When a Si atom (bonded to 1 H at 1.74 Å and 4 C at 1.89 to 1.97 Å; bonded to the added H; 3.7 Å into the 4H-SiC from the interface) at interstitial H (charge -1; 3.7 Å into the 4H-SiC from the interface) in a stack of nitrided SiO2 on the (11-20) face of 4H-SiC is calculated with PBEsol ΔSCF on HSE06 geometries (remark: atoms' shifts narrowly missed their lab check; one small model of the interface; the frozen core made Si's shifts 12% too large in test molecules), the Si 2p binding energy shift with respect to the average in the interior of defect-free 4H-SiC is -0.46 eV, the initial-state component of the Si 2p binding-energy shift, referenced to the average peak position inside pristine 4H-SiC is -0.40 eV and the Si 2p final-state shift with respect to the mean line in the interior of pristine 4H-SiC is -0.06 eV.
When a Si atom (bonded to 3 O at 1.68 to 1.71 Å and 1 Hf at 2.86 Å; 1.3 Å from the defect's centre; 0.6 Å into the amorphous SiO2 from the interface) at an O vacancy (charge -1; spin moment 1 μB; 0.6 Å into the amorphous SiO2 from the interface) in a stack of m-phase HfO2(001) on an amorphous SiO2 layer is calculated with PBEsol ΔSCF on HSE06 geometries (remark: atoms' shifts narrowly missed their lab check; one small model of the interface; the mean of any spin-split line; the frozen core made Si's shifts 12% too large in test molecules), the Si 2p core-level shift (CLS) referenced to the same atom in the defect-free cell is -1.63 eV.
We ran PBEsol ΔSCF on HSE06 geometries on a Si atom (bonded to 1 H at 1.48 Å, 2 Si at 2.33 Å and 1 Ge at 2.38 Å; bonded to the added H; 1.6 Å into the Si0.75Ge0.25 from the Si0.75Ge0.25/SiO2 interface at the channel's upper face) at a Si vacancy with added 3 H (charge +1; 2.9 Å into the Si0.75Ge0.25 from the Si0.75Ge0.25/SiO2 interface at the channel's upper face) in a stack of HfO2/SiO2 on Si0.75Ge0.25(001) strained to Si (remark: atoms' shifts narrowly missed their lab check; one small model of the interface; the alloy is an ordered stand-in; the frozen core made Si's shifts 12% too large in test molecules) and found that its ΔEB(Si 2p) with respect to the mean EB inside the Si0.75Ge0.25 without the defect is -0.09 eV, its Si 2p binding energy shift due to initial-state effects, relative to the line averaged over the Si0.75Ge0.25 interior before the defect is introduced is -0.22 eV and its screening part of ΔBE(Si 2p) vs. avg. BE inside defect-free Si0.75Ge0.25 is 0.13 eV.
When a Si atom (bonded to 4 O at 1.59 to 1.75 Å; 2.3 Å from the defect's centre; 1.8 Å into the amorphous SiO2 from the interface) at interstitial H (charge +1; 1.4 Å into the amorphous SiO2 from the interface) in a stack of SiO2/Si(111) is calculated with r2SCAN ΔSCF on HSE06 geometries (remark: atoms' shifts narrowly missed their lab check; one small model of the interface; the frozen core made Si's shifts 12% too large in test molecules; includes this model's interface dipole), the Si 2p binding energy minus its mean over interior atoms of the silicon without the defect is 4.83 eV.